According to r2SCAN+rVV10, a neutral phosphorus vacancy defect in silicon phosphide (P-3m1, No. 164) (36-atom host supercell) has a theoretical gap between the highest occupied and lowest unoccupied levels of 0.000 eV.
At the LDA level, a silicon dopant on an arsenic site in Ga6P4AsSb (Pm, No. 6) (1 out of 4) shows a theoretical gap between the highest occupied and lowest unoccupied levels of 0.000 eV.